DFT results

HSE06 run on α-quartz SiO2 in P3221, interstitial C, charge -1, spin 1/2, about C1 symmetry, nucleus: O with 1 C at 1.33 Å and 1 Si at 1.84 Å, part of the defect, 1.33 Å from the atom with the most spin finished: isotropic ¹⁷O hyperfine coupling a = -36.0 MHz, axial ¹⁷O hyperfine coupling b (A∥ = a + 2b) = -37.2 MHz, net spin on the atom (in its Voronoi cell) = 0.206 electrons, net s spin on the atom (in its PAW sphere) = 0.005 electrons, net p spin on the atom (in its PAW sphere) = 0.167 electrons
HSE06 run on monoclinic hafnium oxide, Cu(Hf), charge -2, spin 1/2, about C1 symmetry, nucleus: O with 1 Cu at 2.11 Å and 3 Hf at 2.12 to 2.22 Å, 2.11 Å from the atom with the most spin finished: isotropic ¹⁷O hyperfine coupling a = -40.0 MHz, axial ¹⁷O hyperfine coupling b (A∥ = a + 2b) = -11.5 MHz, quadrupole coupling eQVzz/h of ¹⁷O = -1.42 MHz, field-gradient asymmetry η = 0.41, net spin on the atom (in its Voronoi cell) = 0.063 electrons, net s spin on the atom (in its PAW sphere) = 0.005 electrons